First-principles data

Within r2SCAN ΔSCF on r2SCAN+rVV10 geometries, a C atom (bonded to 2 O and C) of gaseous trifluoroacetic acid (CF3COOH) (isolated molecule) is found to have a core-level C 1s binding energy (from the vacuum level, calibrated to one measured line) of 296.40 eV, a core-level C 1s binding-energy shift (relative to C bonded to 4 H in gaseous CH4) of 5.56 eV, an initial-state part of the C 1s shift (relative to C bonded to 4 H in gaseous CH4) of 5.52 eV and a final-state (screening) part of the C 1s shift (relative to C bonded to 4 H in gaseous CH4) of 0.04 eV.